Calculated properties

| crystal | space group | theory | result |
|---|---|---|---|
| LaRhAs | I41md | r²SCAN | total magnetic moment per atom 0.00 μB per atom |
| MgIrGa2 | Fm-3m | a learned potential, which relaxed it where DFT didn't | relaxed volume (MLIP only) 14.88 Å³ per atom; MLFF formation energy at the MLFF-optimized geometry -0.309 eV atom⁻¹; energy above hull (E_hull) from relaxation with only a machine learning interatomic potential 225 meV/atom |
| TlTi2(PO4)3 | R-3c | r2SCAN+rVV10 | volume 13.1 Å³ per atom |
| ThNCl | P4/nmm | r²SCAN | volume 19.5 Å³ per atom |